Formula	Case	Theory	Remark	Quadrupole coupling C_Q of ¹¹⁵In [MHz]
amorphous In-Ga-Zn-O (In:Ga:Zn = 2:3:1)	In atom (bonded to 6 O at 2.11 to 2.24 Å), undefected host, quenched structure no. 6	r2SCAN with semicore states	such values missed their lab check, which had only other elements; a learned potential made the glass	-126
amorphous In-Zn oxide (In:Zn = 2:1)	In atom (bonded to 5 O; to 6 O without the defect; 2.62 Å from the defect) at an O vacancy holding two H (charge +2; as one H on metal and a hydroxyl; the missing O was bonded to 4 In; nearest metals In at 1.9 Å, In at 2.0 Å, In at 2.4 Å, In at 2.6 Å and In at 3.3 Å)	HSE06 on r2SCAN geometries	such values missed their lab check, which had only other elements; a learned potential made the glass; includes a lasting rearrangement of the glass; the sign means little, as η is near 1	188
amorphous In-Ga oxide (In:Ga = 1:2)	In atom (bonded to 5 O; to 6 O without the defect; 2.50 Å from the defect) at an O vacancy (charge 0; the missing O was bonded to 2 In and 1 Ga; nearest metals Ga at 1.4 Å, In at 2.1 Å, In at 2.5 Å, Ga at 2.9 Å and Ga at 3.3 Å)	LAK on r2SCAN geometries	such values missed their lab check, which had only other elements; a learned potential made the glass	168
amorphous In-Ga mixed oxide with a molar In-to-Ga ratio of 1:1	In atom (bonded to 5 O at 2.05 to 2.37 Å) (the higher in coupling of 2 such), undefected host, quenched structure no. 8	LAK on r2SCAN geometries	such values missed their lab check, which had only other elements; a learned potential made the glass	334
glassy In$_{2}$O$_{3}$	In atom (bonded to 6 O; 3.44 Å from the defect) at an O vacancy holding two H (charge 0; as two H on metals; the missing O was bonded to 4 In; nearest metals In at 2.1 Å, In at 2.2 Å, In at 2.4 Å, In at 2.9 Å and In at 3.9 Å)	LAK on r2SCAN geometries	such values missed their lab check, which had only other elements; a learned potential made the glass	104
low-density amorphous structure of InGaZnO$_{4}$ at 5.53 grams per cubic centimetre	In atom (bonded to 6 O; 3.21 Å from the defect) at an O vacancy with one H 2.2 Å away (charge -1; as H on metal; the missing O was bonded to 2 In and 1 Ga; the metals nearest to the vacant site are In at 1.4 Å, In at 1.9 Å, Ga at 2.9 Å, Zn at 3.0 Å and Ga at 3.1 Å)	LAK on r2SCAN geometries	such values missed their lab check, which had only other elements; a learned potential made the glass; it may ionize in a larger cell; metals trap two of the electrons, and in HSE06 such forms are almost never as stable as charge +1	262
amorphous In-Ga-Zn-O (In:Ga:Zn = 1:3:6)	In atom (bonded to 6 O at 2.11 to 2.37 Å), undefected host, quenched structure no. 6	LAK on r2SCAN geometries	such values missed their lab check, which had only other elements; a learned potential made the glass	185
amorphous In-Ga oxide (In:Ga = 3:1)	In atom (bonded to 6 O at 2.10 to 2.27 Å), defect-free, quenched sample 7	r2SCAN with semicore states	such values missed their lab check, which had only other elements; a learned potential made the glass; the sign means little, as η is near 1	183